{"formula": "CsLiZnS2", "sg": "I-4m2", "xc": "LDA", "remark": "doubtful: it includes the strain energy of another functional's geometry", "ΔEf [eV/atom]": -1.28}
{"formula": "Al7As3Sb4", "sg": "R3m", "xc": "SevenNet-l3i5 (machine-learned potential)", "ΔEf [eV/atom]": -0.29}